Task: estimate the r²SCAN result for a substitutional Mo impurity in diamond (C) (charge +1, 1 unpaired electron) (remark: rough, as its electronic state depends on the k-points).
Answer: off-center displacement of Mo 0.05 Å

Task: estimate the r²SCAN result for a substitutional Mo impurity at the Al site in α-Al2O3 (No. 167) (charge +3).
Answer: off-center displacement of Mo 0.02 Å